crystal & functional & remark & 0 K thermochemical limit for the reaction [eV] \\
\hline
gas-phase dissociative electron attachment e⁻ + InCl2(NMe3) → InCl(NMe3) + Cl⁻ & PBE0-D3(BJ)//ωB97X-D3(BJ) & not checked against measurements & -1.09 \\
Cl⁻ + NFCl⁺ ion-pair channel of gas-phase NFCl2 under electron impact & r2SCAN-D4//ωB97X-D3(BJ) & not checked against measurements & 8.60 \\
process CrOCl4(g) + e⁻ → CrOCl3(g) + Cl⁺(g) + 2e⁻ & r2SCAN-D4//ωB97X-D3(BJ) & not checked against measurements & 13.79 \\
gas-phase ion-pair formation e⁻ + Zr(NMe2)2(OH)2 → Zr(NMe2)2(OH)⁺ + OH⁻ + e⁻ & ωB97M-V//ωB97X-D3(BJ) & not checked against measurements & 9.23 \\
the gas-phase dissociative ionization e⁻ + Te(OH)2 → Te(OH) + OH⁺ + 2 e⁻ & CCSD(T)//ωB97X-D3(BJ) & not checked against measurements & 15.83 \\
the gas-phase dissociative ionization e⁻ + Sr(OH)2 → Sr(OH) + OH⁺ + 2 e⁻ & CCSD(T)//ωB97X-D3(BJ) & not checked against measurements & 17.39 \\
gas-phase negative ion formation via e⁻ + IrO2F2 → IrO2F⁻ + F & CCSD(T)//ωB97X-D3(BJ) & not checked against measurements; some of this molecule's thresholds have a large triples correction & -0.60 \\
the gas-phase dissociative electron attachment e⁻ + AlMe2Ph → AlMe2⁻ + Ph & B2GP-PLYP-D3(BJ)//ωB97X-D3(BJ) & not checked against measurements & 3.25 \\